## corundum (aluminium oxide), Ca–Hf defect pair (Ca_Al–Hf_Al), charge +2, spin 1, about C1 symmetry, nucleus: Al with 6 O at 1.79 to 2.20 Å, 2.2 Å from the atom with the most spin
DD-PBE0 on HSE06 geometries results
remark: the isotropic part lacks core polarization
²⁷Al isotropic hyperfine coupling constant: -12.5 MHz
²⁷Al dipolar hyperfine coupling b (A_∥ = a_iso + 2b): 0.30 MHz

## AlN (aluminum nitride), Ga–vacancy defect pair (Ga_Al–V_Al), charge 0, spin 3/2, about Cs symmetry, nucleus: Al with 4 N at 1.86 to 1.89 Å, 1.86 Å from the atom with the most spin, mean of 2 alike, the higher in isotropic coupling's size of 2 such
r²SCAN on HSE06 geometries results
remark: the isotropic part lacks core polarization
²⁷Al isotropic hyperfine coupling constant: -8.64 MHz
²⁷Al dipolar hyperfine coupling b (A_∥ = a_iso + 2b): 0.33 MHz